Computed values

crystal, case, functional, remark, minimum bond distance r_min(Ir–Ir) [Å], maximum bond distance r_max(Ir–Ir) [Å], surface–adsorbate Ir–O bond length [Å]
bare Ir(111), "surface Ir atom (bonded to 9 Ir, and to O of the adsorbate; level with the adsorbate-free surface's top heavy atom) beside reacted WOCl4 (split into Cl3OW (on Ir) and Cl (on Ir)), coverage 0.98 per nm²", r2SCAN+rVV10, other products may be lower, 2.63, 2.86, 2.08